First-principles data

crystal, functional, remark, Ga character of the lowest unoccupied state [%], Zn character of the lowest unoccupied state [%], O character of the lowest unoccupied state [%]
"Ga-Zn-O in the amorphous phase, cation composition Ga:Zn = 1:5", hybrid DFT (HSE06), a learned potential made the glass, 7, 48, 45